Simulation summary

Q: What does RPBE//r2SCAN+rVV10 give for the reaction O-H* + SiH3(NiPr2) → O-SiH3* + HNiPr2 (first ligand exchange) on a-SiO₂ with 4.1 OH/nm² (lateral cell area of 1.45 nm²) (remark: not checked against measurements; one patch of a glass that a learned potential made; the reference surface relaxed to a lower form)?
A: The adsorption energy of the reactant before it reacts (negative values mean binding) is 0.32 eV, the net reaction energy including product desorption, from separated reactants to separated products is -0.69 eV, the energy of the separated products relative to the separated reactants, at the best site found is -0.69 eV, the reaction energy from separated reactants to adsorbed products, before desorption is 0.22 eV and the E_des (product) is -0.91 eV.

Q: What does ωB97M-V//r2SCAN+rVV10 give for the etch step (*Ge)(*Si)SiCl2 + Cl2(g) → (*Si)SiCl3 + *GeCl (Cl2 breaking the Si-Ge back bond; once the site has reacted with 1 Cl2) on Si₀.₅Ge₀.₅(100)-(2×1) with one Cl per dimer atom (A = 1.22 nm² per surface cell) (remark: not checked against measurements; includes the strain of a crowded layer; one random arrangement of the alloy)?
A: The ΔE_ads before reaction (negative if bound) is -0.20 eV and the reaction energy from the separated reactants to the product is -2.01 eV.

Q: What does rev-vdW-DF2//r2SCAN+rVV10 give for the etch step F2(g) → F (on a further Si) + F (on its neighbour Si and the site's own Si), with the surface's Si-Si (the named bond) parted (the first reaction of F2 near the Si-Si back bond of (*Si)2(*SiF)SiF) on silicon (100)-(2×1) with a single fluorine on each dimer atom (A = 1.18 nm² per surface cell) (remark: not checked against measurements)?
A: The ΔE_ads before reaction (negative if bound) is -0.17 eV and the reaction energy from the separated reactants to the product is -5.63 eV.

Task: estimate the r2SCAN+rVV10 result for the reaction GeH2(g) + Cl* → GeH2Cl* (insertion in a surface bond) at a surface Ge atom on chlorine-terminated Ge(111) surface (lateral cell area of 1.25 nm²) (remark: not checked against measurements; other bonds change too).
Answer: adsorption energy of the reactant before it reacts (negative values mean binding) -0.95 eV and reaction energy relative to the separated reactants -2.35 eV

Task: estimate the rev-vdW-DF2//r2SCAN+rVV10 result for the reaction O-Hf(NMe2)3* + H2O → O-Hf(NMe2)2(OH)* + HNMe2 (co-reactant's ligand exchange; following O-H* + Hf(NMe2)4 → O-Hf(NMe2)3* + HNMe2; the grafted Hf is bonded to one O and two OH of the surface) on hydroxyl-terminated hexagonal La₂O₃(0001) with a surface OH density of 10.0 nm⁻² (lateral cell area of 1.20 nm²) (remark: not checked against measurements).
Answer: adsorption energy of the reactant before it reacts (negative values mean binding) -0.81 eV, net reaction energy including product desorption, from separated reactants to separated products -0.68 eV, reaction energy from separated reactants to adsorbed products, before desorption -0.66 eV and E_des (product) -0.02 eV

Q: What does ωB97M-V//r2SCAN+rVV10 give for the reaction AlCl3(g) + H* → AlCl2* + HCl(g) (exchange with a surface group; the molecule's Cl atom bonds to the surface group's H atom, and the rest of the molecule stays on the surface) at a surface Al atom on hydrogen-covered AlN(0001) (H adatoms at 0.75 per surface atom, 1.00 nm² cell) (remark: not checked against measurements)?
A: The adsorption energy of the reactant before it reacts (negative values mean binding) is -3.14 eV, the net reaction energy including product desorption, from separated reactants to separated products is -0.40 eV, the reaction energy from separated reactants to adsorbed products, before desorption is -0.65 eV and the E_des (product) is 0.25 eV.

Q: What does ωB97M-V//r2SCAN+rVV10 give for the reaction O-ZnEt* + H2O → O-Zn(OH)* + C2H6 (co-reactant's ligand exchange; following O-H* + ZnEt2 → O-ZnEt* + C2H6; the grafted Zn is bonded to one O and two OH of the surface) on hydroxylated β-Ga2O3(010), with 5.8 terminal OH and 5.8 bridging OH per nm² (1.37 nm² cell) (remark: not checked against measurements)?
A: The adsorption energy of the reactant before it reacts (negative values mean binding) is -0.78 eV, the net reaction energy including product desorption, from separated reactants to separated products is -1.11 eV, the energy of the separated products relative to the separated reactants, at the best site found is -1.21 eV, the reaction energy from separated reactants to adsorbed products, before desorption is -1.37 eV and the E_des (product) is 0.26 eV.